DFT (LDA) predicts that vanadium replacing Nb in cubic Laves phase Cr2Nb (substitution level 1/8) has a density of electronic states g(E) within roughly 0.4 eV on either side of the Fermi level of 1.140 states/eV per atom.
rev-vdW-DF2 gives the Si_Sn defect in SnRu2Zr in Fm-3m, #225 (substitution level 1/8) a density of electronic states g(E) within roughly 0.4 eV on either side of the Fermi level of 0.234 states/eV per atom.
DFT (PBEsol) predicts that the V_O⁰ defect (site 4 of 6) in ordered Hf0.75Zr0.25O2 in Amm2, #38 (24-atom supercell, referenced to the pure elements) has an energy of formation of 6.18 eV.
HSE06+D3 gives a free-standing 2D crystal of CaOCl in C2/m, #12 (1L nanosheet) an energy of cleavage of 0.16 J/m2.